First-principles data

1. W5Mo2 (No. 69): SevenNet-0 (machine-learned potential) (remark: without LO-TO splitting) top zone-centre optical mode 163 cm^-1
2. Nb3Au (No. 223): PBE (remark: without LO-TO splitting) top zone-centre optical mode 215 cm^-1
3. TiCoAl4 (No. 166): PET-OMat-S (machine-learned potential) (remark: without LO-TO splitting) top zone-centre optical mode 355 cm^-1
4. Al4TeSeS2 (No. 156): SevenNet-l3i5+D3(BJ) (machine-learned potential) (remark: without LO-TO splitting) top zone-centre optical mode 525 cm^-1
5. BiCuSeO (No. 129), pressure: 7.5 GPa: r2SCAN (remark: without LO-TO splitting) top zone-centre optical mode 455 cm^-1
6. VNiAg (Imm2): PET-OMat-S (machine-learned potential) (remark: without LO-TO splitting) top zone-centre optical mode 249 cm^-1
7. B4N3As (No. 187), with the lattice vectors of B4N3P: MACE-MPA-0+D3(BJ) (machine-learned potential) (remark: without LO-TO splitting) top zone-centre optical mode 1749 cm^-1
8. ordered Ta0.5Nb0.5N (No. 164): PET-OMAD-S (machine-learned potential) (remark: without LO-TO splitting) top zone-centre optical mode 662 cm^-1
9. B2 CoGa, (110) in-plane biaxial strain of +1%: PBE (remark: without LO-TO splitting) top zone-centre optical mode 234 cm^-1
10. SnCdSSe (No. 160), with the lattice vectors of SnGeSSe: LDA (remark: without LO-TO splitting) top zone-centre optical mode 195 cm^-1
11. WPI, sheet, in-plane strain: +3%, biaxial: PBE (remark: without LO-TO splitting) top zone-centre optical mode 301 cm^-1
12. zinc-blende NbN: r2SCAN (remark: without LO-TO splitting) top zone-centre optical mode 408 cm^-1
13. PtHg2 (No. 123), under uniaxial strain of +3% in the [110] direction, other dimensions fixed: r2SCAN (remark: without LO-TO splitting) top zone-centre optical mode 147 cm^-1
14. LaH2 (No. 225), with the lattice vectors of LuH2: r2SCAN (remark: without LO-TO splitting) top zone-centre optical mode 1382 cm^-1
15. MgScSe2I (No. 119): PET-MAD-S 1.6+D3(BJ) (machine-learned potential) (remark: without LO-TO splitting) top zone-centre optical mode 295 cm^-1
16. ZnTeO4 (No. 216): PET-OMAD-S (machine-learned potential) (remark: without LO-TO splitting) top zone-centre optical mode 856 cm^-1
17. LiGaO2 (Pna21): PBEsol (remark: without LO-TO splitting) top zone-centre optical mode 689 cm^-1
18. YSc2P3 (No. 123): PET-MAD-S 1.6 (machine-learned potential) (remark: without LO-TO splitting) top zone-centre optical mode 349 cm^-1
19. NaPF6 (Fm-3m): PBEsol (remark: doubtful; without LO-TO splitting) top zone-centre optical mode 802 cm^-1
20. MnAl (No. 221), with the lattice vectors of MnRh: PET-OMat-S (machine-learned potential) (remark: without LO-TO splitting) top zone-centre optical mode 288 cm^-1
21. ZrTiNi2 (Pm): PET-OMat-S (machine-learned potential) (remark: doubtful; without LO-TO splitting) top zone-centre optical mode 234 cm^-1
22. HfPtS2Se2 (Pm), +3% shear strain between [010] and [100]: r2SCAN+rVV10 (remark: without LO-TO splitting) top zone-centre optical mode 332 cm^-1
23. Au2S (No. 224): PBEsol (remark: without LO-TO splitting) top zone-centre optical mode 408 cm^-1
24. Ga2NP (No. 156): PET-OMAD-S (machine-learned potential) (remark: without LO-TO splitting) top zone-centre optical mode 550 cm^-1